Calculated properties

a bilayer of α-In2Se3 (fourfold side down) sliding from AbBcA BcCaB to AbBcA CaAbC stacking, sites lettered from the bottom, anions in capitals | optB86b-vdW (remark: not checked against measurements; rough, as the gap is nearly or fully closed; a layer's own planes slip at some shifts, so it may keep its form only by symmetry; sensitive to the choice of valence shells; a change to the β form may be easier than sliding) | sliding barrier (out of AbBcA BcCaB stacking): 29.45 meV per unit cell | sliding barrier per area (out of AbBcA BcCaB stacking): 2.076 meV/Å² | sliding barrier (out of AbBcA CaAbC stacking): 16.65 meV per unit cell